First-principles data

Task: estimate the r2SCAN meta-GGA result for the (100) surface of Ti3BO (Pnma).
Answer: E_vac − EF 3.4 eV

Q: What does r2SCAN meta-GGA give for monoclinic GeTaN3 (C2/m, no. 12)?
A: The ΔEf is -0.7 eV atom⁻¹.

Task: estimate the r2SCAN meta-GGA result for hexagonal V11Co3 (P6/mmm, no. 191).
Answer: density 6.93 g/cm3, energy of cohesion 4.69 eV atom⁻¹ and N(EF) 0.825 per eV per atom

Q: What does HSE06 hybrid DFT give for orthorhombic SrCaZr2N2S2F2 (Pmm2, no. 25)?
A: The computed VBM–CBM gap is 2.9 eV.